First-principles data

hexagonal SrNiSi in P6₃/mmc was studied in r2SCAN, where its compression modulus equals 71 GPa. Within r2SCAN+rVV10, Tl2GeTe4 in I222 is found to have a compression modulus of 19 GPa. Within r2SCAN, cubic CaYCdIn in F4̄3m is found to have a compression modulus of 50 GPa. Within r2SCAN+rVV10, cubic LaRhSi in P2₁3 is found to have a compression modulus of 109 GPa.